formula  symmetry  theory  remark  result
Pb₂CuS₃  Immm  SevenNet-l3i5 (machine-learned potential)  -  min. optical phonon freq. at Γ (imag. as negative) -60.62 cm^-1
NbAu  Cmme  PBEsol  without LO-TO splitting  top zone-centre optical mode 241 cm^-1